First-principles data

According to SOGGA11, Al₂NP (Pmn2₁, #31) has a shear modulus (VRH average) of 45.58 GPa, a Young's modulus (Voigt–Reuss–Hill average) of 121.7 GPa, a polycrystalline Poisson's ratio ν (Hill average) of 0.335, an empirically estimated Vickers hardness of 6.882 GPa, an aggregate compressional wave velocity VP of 8.051 km/s and a transverse wave speed cT in a polycrystalline solid of 4.011 km/s.
According to HSE06+D3(BJ), C₂H₆Cu (P2₁/c, #14) has an atomic volume of 7.5 Å³/atom.
At the SOGGA level, TiRu7 (Fm-3m) shows an electronic DOS in a window of about ±0.2 eV centered on the Fermi energy of 1.053 states/eV per atom.
At the HSE06 level, MnS₆F₂ (C2/m, #12) (-3.6% biaxial strain in the (010) plane) shows a total magnetic moment per atom of 0.56 μB per atom.
According to DD-RSH-CAM, SnSiO₃ (P2/c, #13) has a computed smallest direct gap of 4.297 eV.
According to HSE06, Pb₂SeS₃ (Pmc2₁, #26) has a theoretical density of 6.659 g/cm³, a nearest-neighbor distance averaged over all atoms of 2.453 angstrom, a lattice parameter along the a axis of 7.624 angstrom, a unit cell dimension b of 6.220 angstrom and a unit-cell parameter c of 6.201 angstrom.
According to PET-MAD-S 1.6 (machine-learned potential), Ti₄GaSn (P6̄m2, #187) has an atomic volume of 17.1 Å³/atom.
At the vdW-DF3-opt2 level, C₅H₄N₂Se₂ (P2₁/m, #11) shows a ΔEf of 0.12 eV/atom.
At the rev-vdW-DF2 level, W₂ReS₄Se₂ (Cm, #8) (at 4 GPa) shows an electronic DOS in a window of about ±0.2 eV centered on the Fermi energy of 0.415 states/eV per atom.
At the LDA+SOC level, TiPt₂S₂Se₄ (P3m1, #156) (on the lattice of ZrPt2S2Se4) shows an electronic DOS in a window of about ±0.2 eV centered on the Fermi energy of 0.352 states/eV per atom.
According to EV93, Ni₅Cu (P4/mmm, #123) has a total magnetic moment per atom of 0.49 μB per atom.
According to r2SCAN+rVV10, MgZn2Cl6 (C2/m) (on the lattice of MgMn2Cl6) has a nearest-neighbor distance averaged over all atoms of 2.482 angstrom and an average distance from the Zn site to its 6 nearest neighbors of 2.484 angstrom.